Relaxed structures from a DFT study of Bi on Mo's site at the 1/2⟨111⟩ 71° mixed dislocation in Mo (Im-3m)

They can include metastable forms and reference structures, such as a clean host or a free molecule. Learned potentials proposed many of the starting structures, and made any amorphous part.

The defect in the dipole's cell (BiMo608), relaxed in PBEsol with the first 417 atoms held:
609
Lattice="37.2058 0 -0.4518 1.2365 31.0146 0.4354 0 0 8.1315" pbc="T T T"
Mo 25.064 1.937 -0.149
Mo 32.927 1.933 -0.083
Mo 28.993 4.07 -0.117
Mo 36.82 4.25 -0.085
Mo 21.181 4.267 -0.144
Mo 25.13 6.333 -0.12
Mo 32.86 6.316 -0.112
Mo 17.371 6.608 -0.111
Mo 28.992 8.49 -0.117
Mo 36.648 8.634 -0.127
Mo 21.357 8.67 -0.1
Mo 32.789 10.741 -0.128
Mo 25.204 10.775 -0.101
Mo 21.506 13.174 -0.055
Mo 13.905 9.036 0.001
Mo 17.725 11.089 -0.047
Mo 14.124 13.567 0.037
Mo 17.855 15.637 0.018
Mo 10.41 11.468 0.111
Mo 10.399 15.875 0.106
Mo 6.924 9.01 0.228
Mo 6.688 13.537 0.182
Mo 2.95 15.581 0.2
Mo 22.271 30.952 0.219
Mo 3.434 6.584 0.337
Mo 3.089 11.046 0.273
Mo 3.693 2.279 0.429
Mo 7.634 4.643 0.438
Mo 38.205 30.953 0.424
Mo 7.77 0.3 0.521
Mo 15.705 0.194 0.643
Mo 11.747 2.535 0.604
Mo 19.779 2.158 0.719
Mo 15.888 4.507 0.737
Mo 11.963 6.821 0.708
Mo 27.685 1.873 0.775
Mo 35.569 2.031 0.842
Mo 31.592 4.093 0.797
Mo 23.794 4.17 0.767
Mo 27.705 6.286 0.785
Mo 35.445 6.386 0.794
Mo 19.969 6.503 0.786
Mo 31.546 8.502 0.784
Mo 23.896 8.584 0.795
Mo 16.336 8.886 0.841
Mo 27.727 10.72 0.792
Mo 35.31 10.815 0.764
Mo 20.198 10.967 0.831
Mo 23.987 13.062 0.827
Mo 16.582 13.432 0.902
Mo 20.321 15.509 0.894
Mo 5.072 28.987 0.946
Mo 9.275 9.206 1.041
Mo 12.848 11.391 0.952
Mo 9.16 13.642 1.036
Mo 12.898 15.846 0.98
Mo 16.654 17.957 0.961
Mo 9.136 18.08 1.014
Mo 20.443 20.052 0.958
Mo 5.331 20.204 1.024
Mo 12.914 20.298 0.997
Mo 16.745 22.435 0.993
Mo 9.094 22.517 1.004
Mo 20.672 24.516 1.003
Mo 5.196 24.632 0.994
Mo 12.935 24.733 1.003
Mo 16.847 26.849 1.021
Mo 9.049 26.926 0.991
Mo 12.955 29.146 1.013
Mo 5.542 11.198 1.137
Mo 5.418 15.718 1.07
Mo 20.862 28.861 1.069
Mo 24.936 30.825 1.146
Mo 6.079 6.699 1.244
Mo 1.978 8.735 1.219
Mo 1.771 13.242 1.159
Mo 2.253 4.361 1.279
Mo 2.436 0.066 1.365
Mo 6.379 2.417 1.367
Mo 10.411 0.344 1.469
Mo 10.405 4.759 1.465
Mo 18.37 0.067 1.57
Mo 22.428 2.039 1.639
Mo 14.434 2.425 1.569
Mo 30.302 1.872 1.702
Mo 26.396 4.1 1.68
Mo 34.199 4.157 1.712
Mo 18.549 4.379 1.656
Mo 30.28 6.28 1.691
Mo 22.553 6.41 1.687
Mo 14.726 6.717 1.691
Mo 26.442 8.519 1.693
Mo 34.1 8.553 1.686
Mo 18.83 8.77 1.719
Mo 30.258 10.707 1.687
Mo 22.694 10.862 1.719
Mo 15.277 11.234 1.798
Mo 19.039 13.299 1.776
Mo 19.135 17.845 1.843
Mo 11.562 9.219 1.891
Mo 11.65 13.653 1.893
Mo 7.902 15.827 1.942
Mo 15.384 15.757 1.855
Mo 11.649 18.09 1.903
Mo 15.437 20.244 1.889
Mo 7.852 20.278 1.916
Mo 19.283 22.349 1.888
Mo 11.648 22.529 1.905
Mo 7.78 24.703 1.9
Mo 15.511 24.686 1.909
Mo 19.46 26.752 1.932
Mo 11.648 26.949 1.905
Mo 7.714 29.086 1.871
Mo 15.577 29.082 1.937
Mo 7.973 11.368 1.982
Mo 4.231 13.387 2.03
Mo 0.83 6.478 2.149
Mo 4.482 8.855 2.097
Mo 0.609 10.919 2.105
Mo 1.02 2.149 2.216
Mo 4.919 4.491 2.198
Mo 8.834 6.815 2.218
Mo 5.109 0.192 2.293
Mo 9.07 2.532 2.331
Mo 13.05 0.301 2.416
Mo 17.114 2.289 2.507
Mo 13.177 4.653 2.495
Mo 25.064 1.937 2.562
Mo 32.927 1.933 2.628
Mo 28.993 4.07 2.593
Mo 36.82 4.25 2.625
Mo 21.181 4.267 2.567
Mo 25.13 6.333 2.59
Mo 32.86 6.316 2.599
Mo 17.371 6.608 2.6
Mo 28.992 8.49 2.594
Mo 36.648 8.634 2.584
Mo 21.357 8.67 2.61
Mo 32.789 10.741 2.583
Mo 25.204 10.775 2.61
Mo 13.905 9.036 2.712
Mo 17.725 11.089 2.663
Mo 21.506 13.174 2.656
Mo 14.124 13.567 2.748
Mo 17.855 15.637 2.729
Mo 10.41 11.467 2.822
Mo 10.399 15.875 2.816
Mo 6.629 18.014 2.839
Mo 14.158 18.044 2.789
Mo 17.947 20.157 2.78
Mo 10.383 20.311 2.812
Mo 6.541 22.465 2.813
Mo 14.199 22.5 2.805
Mo 18.088 24.609 2.811
Mo 10.36 24.739 2.807
Mo 6.441 26.862 2.786
Mo 14.244 26.919 2.819
Mo 10.339 29.147 2.796
Mo 6.924 9.01 2.939
Mo 6.688 13.537 2.893
Mo 2.95 15.581 2.911
Mo 18.212 28.98 2.86
Mo 22.271 30.952 2.93
Mo 3.434 6.584 3.047
Mo 3.089 11.046 2.983
Mo 3.693 2.279 3.139
Mo 7.634 4.643 3.148
Mo 38.205 30.953 3.135
Mo 7.77 0.3 3.232
Mo 11.747 2.535 3.315
Mo 15.705 0.194 3.353
Mo 19.779 2.158 3.43
Mo 15.888 4.507 3.448
Mo 11.963 6.821 3.419
Mo 27.685 1.873 3.485
Mo 31.592 4.093 3.508
Mo 23.794 4.17 3.477
Mo 27.705 6.286 3.495
Mo 35.445 6.386 3.505
Mo 19.969 6.503 3.497
Mo 31.546 8.502 3.495
Mo 23.896 8.584 3.505
Mo 27.727 10.72 3.502
Mo 35.31 10.815 3.475
Mo 20.198 10.967 3.542
Mo 23.987 13.062 3.537
Mo 35.569 2.031 3.553
Mo 16.336 8.886 3.552
Mo 16.582 13.432 3.612
Mo 20.321 15.509 3.605
Mo 12.848 11.391 3.662
Mo 9.16 13.642 3.746
Mo 12.898 15.846 3.691
Mo 16.654 17.957 3.672
Mo 9.136 18.08 3.725
Mo 20.443 20.052 3.668
Mo 5.331 20.204 3.735
Mo 12.914 20.298 3.707
Mo 16.745 22.435 3.704
Mo 9.094 22.517 3.714
Mo 20.672 24.516 3.713
Mo 5.196 24.632 3.704
Mo 12.935 24.733 3.714
Mo 16.847 26.849 3.732
Mo 9.049 26.926 3.701
Mo 5.072 28.987 3.657
Mo 12.955 29.146 3.724
Mo 9.274 9.205 3.752
Mo 5.542 11.198 3.848
Mo 5.418 15.718 3.78
Mo 20.862 28.861 3.78
Mo 1.978 8.735 3.929
Mo 1.771 13.242 3.869
Mo 24.936 30.825 3.857
Mo 2.253 4.361 3.99
Mo 6.079 6.699 3.954
Mo 2.436 0.066 4.075
Mo 6.379 2.417 4.078
Mo 10.411 0.344 4.179
Mo 10.405 4.759 4.176
Mo 18.37 0.067 4.28
Mo 22.428 2.039 4.349
Mo 14.434 2.425 4.279
Mo 30.302 1.872 4.413
Mo 26.396 4.1 4.39
Mo 34.199 4.157 4.423
Mo 18.549 4.379 4.367
Mo 30.28 6.28 4.402
Mo 22.553 6.41 4.398
Mo 14.726 6.717 4.402
Mo 26.442 8.519 4.404
Mo 34.1 8.553 4.396
Mo 18.83 8.77 4.429
Mo 30.258 10.707 4.397
Mo 22.694 10.862 4.429
Mo 15.277 11.234 4.509
Mo 19.039 13.299 4.487
Mo 11.562 9.219 4.602
Mo 11.65 13.653 4.603
Mo 15.384 15.757 4.565
Mo 19.135 17.845 4.553
Mo 11.649 18.09 4.613
Mo 15.437 20.244 4.6
Mo 7.852 20.278 4.627
Mo 19.283 22.349 4.599
Mo 11.648 22.529 4.616
Mo 7.78 24.703 4.61
Mo 15.511 24.686 4.619
Mo 19.46 26.752 4.642
Mo 11.648 26.949 4.616
Mo 7.714 29.086 4.581
Mo 15.577 29.082 4.647
Mo 7.973 11.368 4.693
Mo 4.231 13.387 4.741
Mo 7.902 15.827 4.653
Mo 4.482 8.855 4.808
Mo 0.609 10.919 4.816
Mo 1.02 2.149 4.926
Mo 4.919 4.491 4.909
Mo 0.83 6.478 4.86
Mo 8.834 6.815 4.928
Mo 5.109 0.192 5.004
Mo 9.07 2.532 5.041
Mo 13.05 0.301 5.126
Mo 17.114 2.289 5.218
Mo 13.177 4.653 5.205
Mo 25.064 1.937 5.272
Mo 32.927 1.933 5.338
Mo 28.993 4.07 5.304
Mo 36.82 4.25 5.336
Mo 21.181 4.267 5.277
Mo 25.13 6.333 5.301
Mo 32.86 6.316 5.309
Mo 17.371 6.608 5.31
Mo 28.992 8.49 5.304
Mo 36.648 8.634 5.294
Mo 21.357 8.67 5.321
Mo 32.788 10.741 5.293
Mo 25.204 10.775 5.32
Mo 13.905 9.036 5.422
Mo 17.725 11.089 5.374
Mo 21.506 13.174 5.366
Mo 17.855 15.637 5.439
Mo 10.41 11.467 5.532
Mo 14.124 13.567 5.459
Mo 10.399 15.875 5.527
Mo 14.158 18.044 5.5
Mo 17.947 20.157 5.49
Mo 10.383 20.311 5.522
Mo 6.541 22.465 5.524
Mo 14.199 22.5 5.516
Mo 18.088 24.609 5.522
Mo 10.36 24.739 5.518
Mo 6.441 26.862 5.497
Mo 14.244 26.919 5.529
Mo 10.339 29.147 5.507
Mo 6.924 9.01 5.649
Mo 6.688 13.537 5.603
Mo 2.95 15.581 5.621
Mo 6.629 18.014 5.55
Mo 18.212 28.98 5.57
Mo 22.271 30.952 5.64
Mo 3.089 11.046 5.694
Mo 3.693 2.279 5.85
Mo 3.434 6.584 5.758
Mo 38.205 30.953 5.845
Mo 7.77 0.3 5.942
Mo 7.634 4.642 5.859
Mo 11.747 2.535 6.025
Mo 15.705 0.194 6.064
Mo 19.779 2.158 6.14
Mo 11.963 6.821 6.129
Mo 27.685 1.873 6.196
Mo 31.592 4.093 6.218
Mo 23.794 4.17 6.188
Mo 15.888 4.507 6.158
Mo 27.705 6.286 6.206
Mo 35.445 6.386 6.215
Mo 19.969 6.503 6.207
Mo 31.546 8.502 6.205
Mo 23.896 8.584 6.216
Mo 27.727 10.72 6.213
Mo 35.31 10.815 6.185
Mo 23.987 13.062 6.248
Mo 35.569 2.031 6.263
Mo 16.336 8.886 6.262
Mo 20.198 10.967 6.252
Mo 16.582 13.432 6.323
Mo 20.321 15.509 6.315
Mo 12.848 11.39 6.373
Mo 12.898 15.846 6.401
Mo 16.654 17.957 6.382
Mo 9.136 18.08 6.435
Mo 20.443 20.052 6.379
Mo 5.331 20.204 6.445
Mo 12.914 20.298 6.418
Mo 16.745 22.435 6.415
Mo 9.094 22.517 6.425
Mo 20.672 24.516 6.424
Mo 5.196 24.632 6.415
Mo 12.935 24.733 6.424
Mo 16.847 26.849 6.442
Mo 9.049 26.926 6.412
Mo 5.072 28.987 6.367
Mo 12.955 29.146 6.434
Mo 9.274 9.206 6.463
Mo 9.16 13.642 6.457
Mo 5.418 15.718 6.491
Mo 20.862 28.861 6.49
Mo 1.978 8.735 6.64
Mo 5.542 11.198 6.558
Mo 1.771 13.242 6.58
Mo 24.936 30.826 6.567
Mo 2.253 4.361 6.7
Mo 6.079 6.699 6.665
Mo 2.436 0.066 6.786
Mo 6.379 2.417 6.789
Mo 10.411 0.344 6.89
Mo 10.405 4.758 6.887
Mo 18.37 0.067 6.991
Mo 14.434 2.425 6.99
Mo 30.302 1.872 7.124
Mo 22.428 2.039 7.06
Mo 26.396 4.1 7.101
Mo 34.199 4.157 7.134
Mo 18.549 4.379 7.078
Mo 30.28 6.28 7.113
Mo 22.553 6.41 7.109
Mo 14.726 6.717 7.113
Mo 26.442 8.519 7.115
Mo 34.1 8.553 7.107
Mo 18.83 8.77 7.14
Mo 30.258 10.707 7.108
Mo 22.694 10.862 7.14
Mo 15.277 11.234 7.22
Mo 19.039 13.299 7.198
Mo 11.562 9.219 7.313
Mo 11.65 13.653 7.314
Mo 15.384 15.757 7.276
Mo 19.135 17.845 7.264
Mo 11.649 18.09 7.324
Mo 15.437 20.244 7.311
Mo 7.852 20.278 7.338
Mo 19.283 22.349 7.31
Mo 11.648 22.529 7.327
Mo 7.78 24.703 7.321
Mo 15.511 24.686 7.33
Mo 11.648 26.949 7.327
Mo 7.714 29.086 7.292
Mo 7.973 11.368 7.404
Mo 7.902 15.827 7.364
Mo 19.46 26.752 7.353
Mo 15.577 29.082 7.358
Mo 4.482 8.855 7.519
Mo 0.609 10.919 7.527
Mo 4.231 13.387 7.452
Mo 1.02 2.149 7.637
Mo 4.919 4.491 7.62
Mo 0.83 6.478 7.571
Mo 8.834 6.815 7.639
Mo 5.109 0.192 7.715
Mo 13.05 0.301 7.837
Mo 9.07 2.532 7.752
Mo 17.114 2.289 7.929
Mo 13.177 4.653 7.916
Mo 14.158 18.044 8.211
Mo 17.947 20.157 8.201
Mo 10.383 20.311 8.233
Mo 6.541 22.465 8.235
Mo 14.199 22.5 8.227
Mo 18.088 24.609 8.233
Mo 10.36 24.739 8.229
Mo 6.441 26.862 8.208
Mo 14.244 26.919 8.24
Mo 10.339 29.147 8.218
Mo 6.629 18.014 8.261
Mo 18.212 28.98 8.281
Mo 36.504 13.106 -0.168
Mo 32.74 15.189 -0.15
Mo 28.991 12.926 -0.114
Mo 25.255 15.256 -0.068
Mo 21.6 17.717 0.011
Mo 25.349 19.775 -0.013
Mo 21.803 22.248 0.07
Mo 25.909 24.303 0.094
Mo 22.091 26.641 0.132
Mo 26.202 28.597 0.217
Mo 30.212 26.291 0.317
Mo 30.229 30.682 0.318
Mo 34.272 28.612 0.419
Mo 34.57 24.32 0.543
Mo 35.221 15.3 0.721
Mo 35.117 19.799 0.668
Mo 31.505 12.936 0.775
Mo 27.743 15.17 0.809
Mo 31.48 17.364 0.756
Mo 27.773 19.61 0.824
Bi 31.359 22.001 0.785
Mo 24.055 17.58 0.885
Mo 24.296 22.13 0.945
Mo 1.467 22.281 1.027
Mo 24.75 26.514 1.05
Mo 1.187 26.657 0.963
Mo 1.668 17.772 1.086
Mo 28.612 24.219 1.086
Mo 28.886 28.491 1.18
Mo 33.022 26.395 1.341
Mo 32.873 30.723 1.266
Mo 36.955 28.741 1.359
Mo 37.563 19.963 1.525
Mo 37.216 24.435 1.457
Mo 37.693 15.432 1.592
Mo 33.956 17.471 1.62
Mo 33.858 21.95 1.647
Mo 26.481 12.971 1.708
Mo 34.012 13.003 1.661
Mo 30.241 15.139 1.683
Mo 26.516 17.445 1.748
Mo 30.215 19.52 1.682
Mo 22.785 15.379 1.769
Mo 22.911 19.926 1.833
Mo 26.725 21.978 1.787
Mo 4 22.383 1.916
Mo 23.268 24.41 1.897
Mo 3.823 26.769 1.874
Mo 4.14 17.906 1.961
Mo 27.453 26.374 2.006
Mo 23.525 28.732 1.991
Mo 27.588 30.721 2.081
Mo 31.572 28.497 2.163
Mo 35.536 30.83 2.206
Mo 31.849 24.272 2.31
Mo 35.727 26.528 2.3
Mo 36.215 22.149 2.431
Mo 36.503 13.11 2.541
Mo 36.415 17.622 2.478
Mo 32.668 19.639 2.535
Mo 28.991 12.925 2.596
Mo 32.74 15.189 2.561
Mo 25.256 15.259 2.641
Mo 28.994 17.359 2.604
Mo 29.074 21.799 2.604
Mo 21.6 17.717 2.721
Mo 25.357 19.78 2.698
Mo 2.419 28.87 2.735
Mo 21.807 22.249 2.779
Mo 25.906 24.303 2.809
Mo 2.61 24.541 2.804
Mo 22.091 26.641 2.842
Mo 2.834 20.096 2.851
Mo 26.204 28.596 2.929
Mo 30.229 26.273 3.02
Mo 30.228 30.681 3.027
Mo 34.274 28.613 3.127
Mo 34.572 24.32 3.257
Mo 35.223 15.296 3.434
Mo 35.118 19.797 3.388
Mo 31.505 12.938 3.486
Mo 27.74 15.163 3.52
Mo 31.48 17.362 3.472
Mo 27.786 19.624 3.539
Mo 31.385 21.814 3.543
Mo 24.057 17.58 3.594
Mo 24.295 22.129 3.652
Mo 1.479 22.281 3.745
Mo 1.189 26.657 3.673
Mo 1.667 17.772 3.799
Mo 28.676 24.202 3.788
Mo 24.749 26.514 3.76
Mo 28.888 28.497 3.891
Mo 32.872 30.725 3.975
Mo 33.023 26.408 4.052
Mo 36.957 28.741 4.068
Mo 37.561 19.965 4.238
Mo 37.213 24.436 4.17
Mo 37.695 15.433 4.301
Mo 33.949 17.484 4.322
Mo 33.747 21.994 4.31
Mo 26.483 12.974 4.42
Mo 34.011 13 4.37
Mo 30.24 15.141 4.39
Mo 30.226 19.538 4.389
Mo 22.785 15.38 4.479
Mo 26.517 17.44 4.454
Mo 22.907 19.924 4.542
Mo 26.738 21.978 4.482
Mo 3.994 22.383 4.628
Mo 23.267 24.413 4.607
Mo 3.823 26.769 4.584
Mo 4.14 17.906 4.671
Mo 27.466 26.367 4.712
Mo 23.526 28.731 4.702
Mo 27.589 30.721 4.792
Mo 31.806 24.26 4.948
Mo 31.571 28.501 4.873
Mo 35.535 30.828 4.917
Mo 35.729 26.532 5.01
Mo 36.163 22.157 5.136
Mo 36.409 17.621 5.192
Mo 32.671 19.637 5.24
Mo 28.992 12.924 5.308
Mo 36.503 13.109 5.253
Mo 32.742 15.19 5.275
Mo 28.993 17.366 5.319
Mo 29.059 21.774 5.306
Mo 25.253 15.256 5.353
Mo 21.601 17.718 5.432
Mo 25.354 19.776 5.403
Mo 2.418 28.87 5.446
Mo 21.805 22.247 5.489
Mo 25.914 24.302 5.513
Mo 2.609 24.543 5.517
Mo 2.834 20.095 5.564
Mo 22.091 26.64 5.553
Mo 26.204 28.595 5.638
Mo 30.217 26.289 5.726
Mo 30.23 30.68 5.739
Mo 34.28 28.623 5.836
Mo 34.57 24.33 5.964
Mo 35.224 15.292 6.141
Mo 35.107 19.811 6.088
Mo 31.357 21.84 6.145
Mo 31.505 12.938 6.196
Mo 27.743 15.168 6.227
Mo 31.478 17.364 6.175
Mo 27.775 19.603 6.243
Mo 24.055 17.58 6.303
Mo 24.28 22.13 6.355
Mo 1.187 26.658 6.385
Mo 1.667 17.771 6.508
Mo 1.464 22.281 6.452
Mo 28.681 24.183 6.503
Mo 24.75 26.511 6.47
Mo 28.884 28.493 6.601
Mo 32.874 30.727 6.687
Mo 33.031 26.419 6.754
Mo 36.955 28.741 6.78
Mo 37.557 19.968 6.945
Mo 37.21 24.434 6.878
Mo 37.692 15.434 7.014
Mo 33.951 17.479 7.04
Mo 33.721 22.004 6.991
Mo 26.482 12.973 7.131
Mo 34.013 13.001 7.083
Mo 30.241 15.14 7.103
Mo 30.231 19.537 7.09
Mo 22.784 15.378 7.19
Mo 26.51 17.44 7.166
Mo 26.669 21.965 7.178
Mo 22.907 19.924 7.254
Mo 3.997 22.384 7.339
Mo 23.264 24.413 7.32
Mo 3.823 26.769 7.295
Mo 4.14 17.906 7.382
Mo 27.458 26.372 7.415
Mo 23.526 28.731 7.412
Mo 27.588 30.721 7.503
Mo 31.781 24.356 7.552
Mo 31.568 28.5 7.584
Mo 35.538 30.832 7.628
Mo 35.728 26.528 7.723
Mo 36.172 22.16 7.836
Mo 36.412 17.623 7.897
Mo 32.679 19.625 7.941
Mo 28.985 17.354 8.023
Mo 28.944 21.737 7.977
Mo 2.609 24.54 8.226
Mo 2.418 28.87 8.157
Mo 2.83 20.097 8.271
